DD-PBE0 on HSE06 geometries predicts that a complex of a germanium-on-silicon substitution and a carbon-site vacancy (Ge<sub>Si</sub>–V<sub>C</sub>) in 4H-carborundum (4H polytype, charge -1, spin 1/2, on the hexagonal site of C and the hexagonal site of Si, about C1 symmetry, nucleus: C with 4 Si at 1.87 to 1.89 Å, 4.81 Å from the atom with the most spin) has a carbon-13 contact hyperfine coupling of 20.9 MHz, a dipolar ¹³C hyperfine coupling constant T (A∥ = a<sub>iso</sub> + 2T) of 3.19 MHz and a ∫(ρ↑ − ρ↓) dV over the atom's Voronoi cell of 0.033 electrons.